Computed values

Task: estimate the HSE06 result for HgTe2 (P3221).
Answer: calculated VBM–CBM gap 1.39 eV

Task: estimate the HSE06 result for Mg₁₂Zn₃MoTe₁₆ (I4̄2m).
Answer: calculated VBM–CBM gap 1.24 eV